Calculations on Cs2SrF4 (I4/mmm) (at 4 GPa) with PBEsol yield a computed energy gap of 6.05 eV.
With evGW0@PBEsol, we obtain for Na2SrGeCl6 (R3) a computed energy gap of 6.27 eV.
With SCAN, we obtain for Hf1 Pt4 Sb4 Ti2 (I-42m) a computed energy gap of 1.05 eV.
Calculations on As3 Hg1 Mg1 P1 Sn2 (P1) with HISS yield a computed energy gap of 1.04 eV.
Calculations on MgZn4Se2Te3 (I-4m2) with PBEsol+U yield a computed energy gap of 1.10 eV.
With r²SCAN, we obtain for V2Ni (Fmmm) a computed energy gap of 0.00 eV.
Calculations on Cd1 Mg2 Se4 Zn1 (Cm) with evGW0@r2SCAN yield a computed energy gap of 3.14 eV.
Calculations on Cs1 Sb1 Sn1 (R3m) (using the RbSnSb cell parameters) with vdW-DF2 yield a computed energy gap of 0.45 eV.
Calculations on Ge2 Hf1 O8 Sn1 (Cmmm) with PBEsol yield a computed energy gap of 1.77 eV.
Calculations on As1 B3 P1 Sb1 (P3m1) (uniaxial strain ε = -0.8% along [0001]) with PBEsol yield a computed energy gap of 0.44 eV.
Calculations on Ag1 Al1 In1 La1 (F-43m) (using the MgLaAgIn cell parameters) with HSE06 yield a computed energy gap of 0.00 eV.
Calculations on Au2 Ba1 In1 S4 (I222) with HISS yield a computed energy gap of 0.00 eV.
Calculations on Cs1 I4 K1 Rb2 (Cmmm) with EV93 yield a computed energy gap of 4.58 eV.
With B3PW91, we obtain for K2NiF4-type Ca2SiO4 (I4/mmm) (uniaxial strain ε = +0.8% along [110]) a computed energy gap of 6.44 eV.
With DD-RSH-CAM, we obtain for Ca1 Cl6 Cs2 Sr1 (Fm-3m) a computed energy gap of 8.51 eV.
With HSE06, we obtain for Fe1 Ga1 (Cmcm) (remark: not the ground state) a computed energy gap of 0.00 eV.